Fe7Ni2Al (P4/mmm) by r2SCAN -> density 7.62 g/cm³, energy relative to competing phases 23 meV/atom, cohesive energy per atom 4.71 eV per atom, density of states at the Fermi level 0.62 per eV per atom
Sn2O4Se (Cm) by r2SCAN+rVV10 -> volume 14.6 Å³/atom
orthorhombic Ca2LaGaS5 (#62) by r2SCAN -> density 3.60 g/cm³, energy relative to competing phases 26 meV/atom, cohesive energy per atom 4.87 eV per atom
NH4CdCl3-type strontium hafnium selenide by r2SCAN+rVV10 -> total magnetic moment per atom 0.00 Bohr magnetons per atom
monoclinic BeB2O4 (#7) by r2SCAN -> theoretical direct band gap 9.22 eV
trigonal C3Sb4 (#164) by r2SCAN+rVV10 -> theoretical energy gap 0.00 eV
cubic indium monobismuthide (#216) by r2SCAN -> density 6.96 g/cm³, energy relative to competing phases -86 meV/atom, density of states at the Fermi level 0.03 per eV per atom
Cu2CoSiTe4 (I-42m) by r2SCAN -> volume 25.9 Å³/atom